HISS predicts that Ni2AgCuIn8 (110) [P422, #89] (4.6 Å film) has a calculated Eg of 0.0 eV.

DFT-LDA predicts that CaAlSiO4F [C2/c, #15] has a calculated maximum gap around the Fermi energy of 5.326 eV and a calculated ε(lowest unoccupied) − ε(highest occupied) of 5.326 eV.

r²SCAN gives Ge_{Ga} in Co3GaC [Pm-3m, #221] (1 in 7) an average DOS within approximately ±0.4 eV of the Fermi level of 0.738 states/eV per atom.

r²SCAN predicts that a slab cut parallel to the (010) plane of Y2CuTe (about 11 Å thick (on the ordered crystal's own axes)) has a work function Φ of 3.8 eV.

GAM gives Ca6S2OCl6 [P-31m, #162] (remark: doubtful: it includes the strain energy of another functional's geometry) an energy of mixing ΔE_mix (reference states: Ca2SCl2 and Ca2OCl2, both in space group P-3m1) of 27.88 meV per atom.

DFT-LDA gives CoNi3 (100) [Imm2, #44] (6.1 Å film) (remark: doubtful: it includes the strain energy of another functional's geometry) a surface energy per unit area of 3.5 J m-2.

r²SCAN gives AlIn3Ga2Te6 [Cm, #8] an average distance from In to its 6 nearest neighbors of 3.083 Å and an average distance from Al to its 6 nearest neighbors of 2.900 Å.

GGA-PBEsol gives Mg4Sc5Al (110) [P4/mmm, #123] (5.0 Å film) a surface energy per unit area of 1.2 J m-2.